HSE06 run on FeZn3O4 (#38) finished: theoretical lowest direct bandgap = 0.56 eV
HSE06 run on BeLi2H4 (#14) finished: theoretical lowest direct bandgap = 5.66 eV, theoretical electronic band gap Eg with SOC included = 5.66 eV
HSE06 run on MnK3H6 (#225) finished: theoretical lowest direct bandgap = 2.64 eV
HSE06 run on kuksite (Pb3Zn3TeO14P2) finished: theoretical lowest direct bandgap = 4.90 eV, theoretical electronic band gap Eg with SOC included = 4.45 eV, theoretical minimum direct band gap with spin-orbit coupling = 4.66 eV; vs experimental value: band gap 4.9 eV (trigonal)
HSE06 run on ordered CuGaTe1.5S0.5 (#5) finished: theoretical lowest direct bandgap = 1.48 eV, theoretical electronic band gap Eg with SOC included = 1.32 eV, theoretical minimum direct band gap with spin-orbit coupling = 1.32 eV
HSE06 run on ZrSe3 (Cmcm) finished: theoretical lowest direct bandgap = 1.26 eV, theoretical electronic band gap Eg with SOC included = 0.95 eV; vs experimental value: ZrSe3 (ZrSe3 type, P21/m): optical gap 1.25 eV
GW (G0W0@r2SCAN) run on Sr3Y(BO3)3 (R-3) finished: theoretical lowest direct bandgap = 7.60 eV, quasiparticle renormalization factor Z at the VBM = 0.79, quasiparticle weight at the conduction band minimum = 0.86, theoretical electronic band gap Eg with SOC included = 7.58 eV, theoretical minimum direct band gap with spin-orbit coupling = 7.59 eV
GW (G0W0@r2SCAN) run on Ca4Al6O12Te (I-43m) finished: theoretical lowest direct bandgap = 5.49 eV, quasiparticle renormalization factor Z at the VBM = 0.81, quasiparticle weight at the conduction band minimum = 0.85, theoretical electronic band gap Eg with SOC included = 5.30 eV, theoretical minimum direct band gap with spin-orbit coupling = 5.30 eV